Simulation summary

the reaction Ni(acac)2* → Ni(CH3C(O)CHC(CH2)O)(acac)* + H* on Al-terminated Ni2Al3(10-11), acac: acetylacetonate by harmonic transition-state theory on optB88-vdW//rev-vdW-DF2 (remark: the same calculation in rev-vdW-DF2 missed its lab check on barriers) → log₁₀ of the forward rate constant k_f (s⁻¹) at 200 °C 5.0, log₁₀ of the forward rate constant k_f (s⁻¹) at 300 °C 6.3, log₁₀ of the forward rate constant k_f (s⁻¹) at 400 °C 7.2, 300 °C reverse rate constant per site at unit coverages, log10(k/s⁻¹) 4.5, log₁₀ of the surface reaction probability per collision from the gas phase at 300 °C 0.0
reaction Ti(N(CH3)2)3(Cp)* → Ti(N(CH3)2)2(Cp)* + N(CH3)2* on Si-terminated C54-TiSi2(111) precovered with 2.8 (Cp) per nm², 1.82 nm² cell by rev-vdW-DF2 (remark: this method missed its lab check on clean surfaces' barriers; it binds differently on the clean surface) → ΔE_a,app (covered − clean), with gas-phase reference states 1.22 eV
β-gallium oxide, tin–carbon complex (SnGa–CO), in its lowest form at each charge by DD-r²SCAN (remark: not checked against measurements) → V_rel (q = -1, E_F = VBM) 16.2 Å3, relaxation volume at charge -1, Fermi level at the bottom of the conduction band 9.0 Å3, biaxial strain coefficient of the formation energy ((001) plane, tensile strain positive) in charge state -1, Fermi energy at the valence-band maximum -308 meV/%, strain derivative of the defect formation energy under uniaxial tension along [100], charge state -1, Fermi level at the VBM -86 meV/%
α-cristobalite SiO2(101) with 4.9 single silanols per nm², band of the O-H stretch of hydrogen-bonded OH bonded to Hf and Si (one mode per cell) at the reacting site after the step O-HfCl3* + H2 → O-HfHCl2* + HCl (earlier: HfCl4 binds at O-H and loses Cl as HCl), 1.6 nm² cell by r²SCAN+rVV10 (remark: such values missed their lab check in r2SCAN+rVV10; the product may have lower forms; rough for a hydrogen-bonded group) → anharmonic frequency (Morse estimate) 3344 cm-1
Si_2O≡Si dangling bond near the Si(001)/HfO₂ interface, 0.6 Å into the Si from interface 2, the lower (001) face of Si against HfO2, total charge 0, reaction: among the atoms of Si-F + H2O, a step that breaks Si-F, Hf-O, O-Hf, Hf-O and O-H and forms Si-O, O-Hf, O-H, Hf-F and Hf-O by r²SCAN+rVV10 (remark: one path at one site in one model; an end point may not be fully relaxed; the products have a lower arrangement; not checked against measurements) → energy of the final state relative to the initial state 1.41 eV
B/Mo(100) (single adatom) by transition-state theory on RPBE (remark: the same calculation in r2SCAN+rVV10 missed its lab check on barriers; the prefactor is assumed, and may be tenfold off) → rate constant k_hop(25 °C) per path, easiest direction 6.4e-17 s⁻¹, rate constant k_hop(100 °C) per path, easiest direction 5.3e-11 s⁻¹, rate constant k_hop(250 °C) per path, easiest direction 0.00033 s⁻¹, rate constant k_hop(400 °C) per path, easiest direction 2.0 s⁻¹
a shorted capacitor of polar (Pca21) Hf0.5Zr0.5O2 (001) between Mo-ended MoN(0001) electrodes, 8 cation planes thick, ordered alloy, NiAs-type MoN strained to fit the film, abrupt single-domain model, polarization counted from cubic fluorite by TASK on r²SCAN+rVV10 geometries (remark: the same calculation in HSE06 missed its lab check; the electrode is strained by up to 8.1%) → conduction-band offset from the electrode Fermi level (P away from the interface) 1.59 eV, φ_Bn at the interface where P points from the film into the electrode 2.61 eV, p-type SBH (polarization away from the interface) 3.76 eV, hole barrier height for polarization directed toward the interface 2.74 eV
clean Si₀.₅Ge₀.₅(001) (2 × 1), band of the Ge-H stretch of GeH3 bonded to Si (one mode per cell) at the reacting site after the step GeH4(g) → GeH3* + H* (at the two atoms of one dimer (bare Si and bare Si)), 2.5 nm² cell by r²SCAN+rVV10 (remark: not checked against measurements; the product may have lower forms) → integrated IR absorption intensity per cell, polarised along the surface normal 27 km/mol
Pd(111) surface, no adsorbates or surface termination groups, reaction CoCp(CO)2 → Co(C5H5)(CO)* + CO* (dissociative adsorption), 1.05 nm² cell by rev-vdW-DF2//r²SCAN+rVV10 (remark: r2SCAN+rVV10 missed its lab check on barriers; its electronic state is in doubt) → activation energy with respect to the adsorbed reactant 0.26 eV, ΔE‡ measured from the infinitely separated reactants -2.20 eV, reverse activation energy 0.79 eV
clean wurtzite ZnO(10-10) surface, reaction Zr(NMe2)4 → Zr(NMe2)3* + NMe2* (dissociative adsorption), 1.34 nm² cell by rev-vdW-DF2//r²SCAN+rVV10 (remark: not checked against measurements) → E_ads before reaction (negative = bound) -3.49 eV, reaction energy relative to the separated reactants -3.41 eV, reaction energy at the most stable site found, from separated reactants to product -3.89 eV
RuO4 adsorbed on a free monolayer of WS2, coverage 0.72 per nm², intact by RPBE-D3//r²SCAN+rVV10 (remark: not checked against measurements) → E_ad (negative values indicate attraction to the surface) -0.47 eV
aqueous Si-O scission with HF₂⁻ as the etching species (SiH(GeH₃)₂-OH cluster for SiGe), 3 further explicit waters, etchant at 1 mol/L, associative path by LC-ωPBE-D3(BJ)/SMD//B3LYP-D4 (remark: this method missed its lab check; the change with temperature is unreliable) → base-10 logarithm of the per-bond Eyring rate in s⁻¹ at 80 °C and an etchant concentration of 1 mol L⁻¹ 2.0
hydroxylated SnO₂(110) surface of rutile carrying 4.7 terminal plus 4.7 bridging OH per nm², F atom (in F5W; bonded to W; accepting an H bond from O; one of 4 alike) of the adsorbed product of the step O-H* + WF6 → O-WF5* + HF, coverage 0.78 per nm² by HSE06 ΔSCF on r²SCAN+rVV10 geometries (remark: its lab check passed, but had no case like this; the product may have lower forms) → F 1s binding energy (referenced to the vacuum level of the adsorbate-free surface, calibrated to one measured line) 691.05 eV
a-In–Ga–Zn–O with cation ratio In:Ga:Zn = 2:1:2, O atom (bonded to 2 In, 1 Ga and 1 Zn; 3.13 Å from the defect) at an O vacancy with one H 2.2 Å away (charge -1; as H on metal; the missing O was bonded to 1 In and 3 Zn; the metals nearest to the vacant site are Zn at 1.5 Å, In at 1.9 Å, Zn at 2.4 Å, Zn at 2.5 Å and Zn at 3.7 Å) by r2SCAN meta-GGA (remark: not checked against measurements; a learned potential made the glass; metals trap two of the electrons, and in HSE06 such forms are almost never as stable as charge +1; without the cell's charged background, about 0.2 eV higher per unit of positive charge; with the core hole its sign may differ) → O 1s BE shift (initial state only) vs. mean O BE of the defect-free film -0.27 eV, initial-state ΔBE(O 1s) vs. the same atom without the defect -0.03 eV
Cu(111) surface, no adsorbates or surface termination groups, reaction Cu(acac)2 → Cu(acac)* + acac* (dissociative adsorption), 0.88 nm² cell by RPBE//r²SCAN+rVV10 (remark: not checked against measurements) → reaction energy relative to the separated reactants 1.19 eV
gas-phase reaction (C5H5)Rh(CH2CHCHCH2) + HI → Rh(CH₂CHCHCH₂)I + cyclopentadiene by r²SCAN-D4//ωB97X-D3(BJ) (remark: the same calculation in ωB97M-V missed its lab check on activation energies; the saddle lies below the separated products) → H(TS) − H(separated reactants) at 298 K on the singlet (S = 0) surface 45.1 kJ mol⁻¹
zinc-blende boron arsenide, beryllium–arsenic complex (BeB–AsB), in its lowest form at each charge by DD-r²SCAN (remark: not checked against measurements) → (0/−) acceptor level above the valence band 1.61 eV, pressure derivative of the (0/-1) level position above the valence-band maximum 2 meV/GPa, pressure derivative of the (0/-1) level depth below the conduction-band minimum -9 meV/GPa
[Sn(H₃SiO₄)₂(H₂O)₂](aq), seesaw, singlet, ligand bound by 2 O, protonated at O ×6; ligand, in any protonation state: silicate by ωB97M-V/SMD//B3LYP-D4 with 12 explicit outer waters → combined IAO charge of all outer-sphere H2O molecules 0.22 e
Ni₃Si (trinickel silicide) (space group Pm-3m, cubic), phosphorus interstitial (Pᵢ), most stable site, P taken from PH3 with release of H2 by PBEsol on rescaled r²SCAN geometries (remark: not checked against measurements; the small cell strains the interstitial, raising its energy) → E_sol (no ZPE) 2.74 eV, impurity solution energy after r2SCAN zero-point correction 2.58 eV
C (carbon) (space group Fd-3m, cubic), cadmium substitutional (CdC), net spin 3 μB at charge +1 and 2 μB at charge 0 by HSE06 hybrid DFT (remark: such values missed their lab check) → 0 K emission peak width (FWHM) for capture of a CBM electron by the +1 charge state 0.20 eV, emission linewidth at 0 K for hole capture by the 0 charge state 0.20 eV
dissociative (e,2e) ionization of gas-phase CHF₂CF₂CHF₂ to CHF₂⁺ and neutral CHF₂CF₂, parent molecule: 1,1,2,2,3,3-hexafluoropropane by CCSD(T)//ωB97X-D3(BJ) → thermochemical threshold at 0 K 12.68 eV
wurtzite GaN (space group P63mc), Be on Ga's site next to In on Ga's site, charge 0, spin 1/2, about C1 symmetry, nucleus: Ga with 4 N at 1.91 to 1.94 Å, 1.94 Å from the atom with the most spin by DD-PBE0 on HSE06 geometries → nuclear quadrupole coupling constant (NQCC) of gallium-69 12.6 MHz, atomic spin population (Voronoi partitioning) -0.004 electrons
SiH₂I on the Si-terminated (112) surface of tetragonal WSi₂ bearing 4.8 CH₃ species per nm², 1.24 nm² cell by RPBE//rev-vdW-DF2 (remark: the same calculation in rev-vdW-DF2 missed its lab check on clean surfaces; the surface itself rearranges) → reaction energy to form it from the gases SiH₄, HI and H₂ 0.12 eV
As dangling bond (backed by two Ga) with added NH2 near the interface of Al2O3 on As-terminated GaAs(001), 0.7 Å into the GaAs from interface 1, the upper As-terminated (001) face of GaAs against Al2O3 by HISS (remark: one site in one model; shallow levels aren't counted; a lower structure may be missing; the passivant also bonds to other atoms; a nearby site is lower; a lower state of another sort isn't counted) → defect charge q stable over the whole GaAs bandgap 0.00 e
diamond cubic Si (space group Fd-3m), Te on Si's site next to interstitial C, net spin 1 μB at charge +1 and 0 μB at charge 0 by HSE06 + one-dimensional multiphonon theory (remark: other routes probably dominate; such values missed their lab check badly, and real capture can be far faster) → electron capture cross section by direct multiphonon emission at 300 K for the defect in charge state +1 1.8e-20 cm², electron capture cross section by direct multiphonon emission at 150 K for the defect in charge state +1 1.1e-21 cm², electron capture cross section by direct multiphonon emission at 450 K for the defect in charge state +1 1.8e-19 cm², electron trapping coefficient at 300 K via direct multiphonon emission, trap charge state +1 prior to capture 3.8e-13 cm³/s, E_a of the electron capture cross section around 300 K, defect initially in charge state +1 0.14 eV
one N atom on free-standing graphene with a divacancy whose 4 rim atoms each carry one H, at the transition state for passing through by rev-vdW-DF2 on r²SCAN+rVV10 geometries → net spin magnetisation 1 Bohr magnetons
aqueous-phase Ge-O bond scission by HF in the SiGe oxide model cluster Ge(OH)₃-OSiH₃, 2 further explicit waters, etchant at 1 mol/L, associative path by ωB97M-V/C-PCM//B3LYP-D4 (remark: this method missed its lab check; the change with temperature is unreliable) → base-10 logarithm of the per-bond Eyring rate in s⁻¹ at 80 °C and an etchant concentration of 1 mol L⁻¹ 5.7
HfZrO4 (space group P-1), Si on Zr's site, an ordered alloy by HSE06 hybrid DFT (remark: this charge state isn't settled) → shortest Si–O bond length, q = +4 1.68 Å, off-centre displacement of the Si atom at charge +4 0.57 Å
Si-Si bond cleavage in SiH(SiH₃)₂-SiH₃ (a cluster model of silicon) by HF in aqueous solution, 4 further explicit waters, etchant at 1 mol/L, associative path by ωB97M-V/C-PCM//B3LYP-D4 (remark: this method missed its lab check) → Gibbs energy change ΔG for forming the prereaction complex from the separated reactants at 25 °C 36.7 kJ mol⁻¹, first transition-state Gibbs energy referenced to infinitely separated reactants (silicon–fluorine bond formation and 2 hydrogen transfers, 25 °C) 99.5 kJ mol⁻¹, ΔG_IM relative to the sum of the isolated reactants (adduct intermediate, T = 25 °C) 98.3 kJ mol⁻¹, ΔG‡ measured from the separated reactants at 25 °C (TS2: Si–Si scission and H transfer) 128.5 kJ mol⁻¹, relative Gibbs energy of the post-reaction complex (25 °C, separated reactants as zero) -35.1 kJ mol⁻¹
aqueous cleavage of the Si-Si bond of SiF3-SiH2PH2 (a cluster model of phosphorus-doped silicon) by water, 3 further explicit waters, in pure water, associative path by ωB97M-V/SMD//B3LYP-D4 (remark: this method missed its lab check) → E_el(reactant complex) − E_el(separated reactants) -26.5 kJ mol⁻¹, E_elec rel. to isolated reactants (TS1, Si-O formation/H transfer) 5.2 kJ mol⁻¹, electronic energy of the intermediate adduct with respect to the isolated reactants -41.0 kJ mol⁻¹, TS2 electronic energy relative to separated reactants (Si-Si bond breaking, H transfer) 46.4 kJ mol⁻¹, E_elec(PC) rel. to isolated reactants -124.4 kJ mol⁻¹
amorphous Si₃N₄ surface terminated with 4.3 NH₂ and 4.3 NH per nm², etch step (*N)2(*NH)Si(OH) + H2O(g) → (*N)(*NH)Si(OH)2 + *NH (H2O breaking the Si-N back bond (to *N)), at the Si that starts bonded to O at 1.64, N at 1.71, N at 1.79 and N at 1.86 Å, whose 1.86 Å bond breaks, 1.16 nm² cell by HSE06-D3(BJ)//r²SCAN+rVV10 (remark: r2SCAN+rVV10 missed its lab check on barriers; a higher saddle may lie on the way; its edge-sharing tetrahedra may be unusually reactive; one patch of a glass that a learned potential made; one site of one small amorphous model; the surface is metastable, as it has a lower form) → reaction barrier measured from the adsorbed initial state 1.65 eV, transition-state energy minus the sum of the isolated reactant energies 0.91 eV, reverse activation energy 2.76 eV
argon diffusion along the Σ5 (310)[001] symmetric tilt grain boundary in fcc rhodium by r2SCAN meta-GGA (remark: this method missed its lab check) → solute segregation energy from the preferred site in bulk rhodium (negative for binding) -2.09 eV